Computed values

1. Ba2HFCl2 (P-4m2): PBEsol formation energy -2.50 eV/atom
2. Cd4ZnTe5 (R3m): WC formation energy -0.24 eV/atom
3. RuNi2Al2Ge (I4/mmm): SOGGA formation energy -0.54 eV/atom
4. Pb2CdSnTe4 (R3m): PBEsol formation energy -0.32 eV/atom
5. WTaMoRu (P4mm): MS0 formation energy -0.13 eV/atom
6. HfTiN2Br2 (P2/m): HSE06+D3(BJ) formation energy -1.77 eV/atom
7. Hf2InAlC (P4/mmm): rMS-RPBEl formation energy -0.31 eV/atom
8. HfZrMoIr (P4mm): PBEsol formation energy -0.50 eV/atom